{"formula": "hexagonal Sr3BAsO3", "sg": "P6_3/mmc", "xc": "r2SCAN50", "calculated minimum direct energy gap [eV]": 5.114}